Computed values

| formula | symmetry | functional | result | measured |
|---|---|---|---|---|
| CaFeSi2O6 hedenbergite | - | r²SCAN+U | Neel temperature 19 K; mean field temperature 39 K; Curie Weiss temperature 26 K; magnon bandwidth 9.1 meV; fastest magnon speed 0.78 km/s; slowest magnon speed 0.55 km/s | Néel temperature = 38 K (hedenbergite, pyroxene), Curie-Weiss temperature = 35 K (hedenbergite, monoclinic pyroxene, magnetic susceptibility) |
| TaNbPt14 | P4/mmm | r2SCAN | plasma frequency 4.59 eV; rms Fermi velocity 4.01 ×10⁵ m/s; resistivity times mean free path 10.6 ×10⁻¹⁶ Ω m²; lowest plasma frequency 3.52 eV; highest plasma frequency 5.03 eV; resistivity times mean free path along best axis 9.25 ×10⁻¹⁶ Ω m² | - |
| ScB2C | Pbam, no. 55 | r2SCAN | shear modulus 164 GPa; Young's modulus 386 GPa; Poisson ratio 0.18; density 3.51 g/cm³; hydrostatic bulk modulus 188 GPa; universal anisotropy index 0.61 | - |
| Mg2ZrRh | P4mm, no. 99 | r2SCAN | volume 19.5 Å³ per atom | - |
| MnTiO3 | R-3c, no. 167 | r²SCAN+U shifted to the HSE06 gap | refractive index at long wavelengths 2.34; electronic permittivity 5.46; refractive index at 589 nm 2.46; birefringence at long wavelengths 0.034; birefringence at 589 nm 0.034; Abbe number 14 | MnTiO3 (pyrophanite): refractive index = 2.48 (at 589 nm, single listed index); MnTiO3 (pyrophanite, R-3): size of the birefringence = 0.27 (at 589 nm) |
| Sc4RhCu2Ga | R-3m, no. 166 | r2SCAN | bulk modulus 104 GPa | - |
| La5ScIn6 | Immm, no. 71 | r2SCAN | states at the Fermi level 0.49 per eV per atom | - |
| Ba8Zr3Sb4O24 | I4/mmm, no. 139 | r2SCAN | elastic constant (C11) 260 GPa; elastic constant (C12) 78.4 GPa; elastic constant (C13) 79.1 GPa; elastic constant (C33) 251 GPa; elastic constant (C44) 83.5 GPa; elastic constant (C66) 84.8 GPa | - |